[ωB97M-V//ωB97X-D3(BJ)] gas-phase ion-pair formation e⁻ + SbH2(iPr) → SbH2⁻ + iPr⁺ + e⁻ (remark: not checked against measurements): thermodynamic energy threshold E_thr at 0 K = 8.02 eV
[ωB97M-V//ωB97X-D3(BJ)] dissociative electron ionisation of an isolated (SiH₃)₂O molecule into SiH₂(OSiH₃)⁺, atomic hydrogen and 2 outgoing electrons (remark: not checked against measurements): thermodynamic energy threshold E_thr at 0 K = 10.91 eV
[r2SCAN-D4//ωB97X-D3(BJ)] electron-induced cleavage of a free SnF₂(OH)₂ molecule into neutral SnF₂(OH), the OH⁺ fragment ion and 2 outgoing electrons (remark: not checked against measurements): thermodynamic energy threshold E_thr at 0 K = 16.49 eV
[PBE0-D3(BJ)//ωB97X-D3(BJ)] the gas-phase dissociative electron attachment e⁻ + W(vinyl)Cl5 → W(vinyl)Cl4⁻ + Cl (remark: not checked against measurements): thermodynamic energy threshold E_thr at 0 K = -0.96 eV
[r2SCAN-D4//ωB97X-D3(BJ)] gas-phase dissociative electron attachment e⁻ + Hf(OMe)2 → Hf(OMe) + OCH3⁻ (remark: not checked against measurements): thermodynamic energy threshold E_thr at 0 K = 3.43 eV
[ωB97M-V//ωB97X-D3(BJ)] gas-phase dissociative electron attachment e⁻ + SnMe2(OH) → SnMe(OH)⁻ + CH3 (remark: not checked against measurements): thermodynamic energy threshold E_thr at 0 K = 0.68 eV
[ωB97M-V//ωB97X-D3(BJ)] gas-phase dissociative ionization e⁻ + FeCpCl(CO) → FeCp(CO) + Cl⁺ + 2 e⁻ (remark: not checked against measurements; a ground state's spin is unsure): thermodynamic energy threshold E_thr at 0 K = 16.43 eV
[B2GP-PLYP-D3(BJ)//ωB97X-D3(BJ)] polar dissociation of an isolated GeFCl molecule to GeCl⁺ and F⁻ by electron impact (remark: not checked against measurements): thermodynamic energy threshold E_thr at 0 K = 9.40 eV
[ωB97M-V//ωB97X-D3(BJ)] dissociative electron attachment to gas-phase TiOCl yielding TiO⁻ + Cl (remark: not checked against measurements): thermodynamic energy threshold E_thr at 0 K = 3.48 eV
[ωB97M-V//ωB97X-D3(BJ)] dissociative electron attachment to gas-phase WCl₅(OH₂) yielding WCl₄(OH₂)⁻ + Cl (remark: not checked against measurements; far from the other functionals): thermodynamic energy threshold E_thr at 0 K = 0.26 eV
[r2SCAN-D4//ωB97X-D3(BJ)] gas-phase dissociative ionization e⁻ + TaF5(NCMe) → TaF5⁺ + MeCN + 2 e⁻, NCMe: acetonitrile (remark: not checked against measurements): thermodynamic energy threshold E_thr at 0 K = 14.29 eV
[r2SCAN-D4//ωB97X-D3(BJ)] gas-phase dissociative electron attachment e⁻ + Sb(vinyl)2 → Sb(vinyl)⁻ + C2H3 (remark: not checked against measurements): thermodynamic energy threshold E_thr at 0 K = 1.38 eV
[r2SCAN-D4//ωB97X-D3(BJ)] gas-phase ion-pair formation e⁻ + InMe(iBu) → In(iBu)⁺ + CH3⁻ + e⁻ (remark: not checked against measurements): thermodynamic energy threshold E_thr at 0 K = 7.90 eV
[r2SCAN-D4//ωB97X-D3(BJ)] gas-phase dissociative ionization e⁻ + AlMe2Cl → AlMeCl + CH3⁺ + 2 e⁻ (remark: not checked against measurements): thermodynamic energy threshold E_thr at 0 K = 13.41 eV
[B2GP-PLYP-D3(BJ)//ωB97X-D3(BJ)] gas-phase dissociative ionization e⁻ + AlMe3(CO) → AlMe3 + CO⁺ + 2 e⁻ (remark: not checked against measurements): thermodynamic energy threshold E_thr at 0 K = 14.32 eV
[r2SCAN-D4//ωB97X-D3(BJ)] dissociative electron ionisation of an isolated LaOF molecule into LaO⁺, atomic fluorine and 2 outgoing electrons (remark: not checked against measurements): thermodynamic energy threshold E_thr at 0 K = 11.42 eV